When Fe3O4 (Pmma) is calculated with r2SCAN, the density is 5.16 g/cm³, the energy above competing phases is 48 meV/atom, the cohesive energy is 5.21 eV/atom and the states at Fermi level is 0.33 per eV per atom. Experimentally, Fe3O4 (Fd-3m) has a density of 5.2 g/cm³ (293 K) and a cohesive energy of 3364 kJ/mol (298 K).
When tetragonal NaB3C (P4/mbm) is calculated with r2SCAN, the density is 2.42 g/cm³ and the cohesive energy is 5.62 eV/atom.
We ran r2SCAN on Ba2MgTeO6 (Fm-3m) and found that its density is 6.44 g/cm³ and its cohesive energy is 5.03 eV/atom.
We ran r2SCAN on CdS2 (Pnnm) and found that its density is 4.48 g/cm³ and its cohesive energy is 2.78 eV/atom.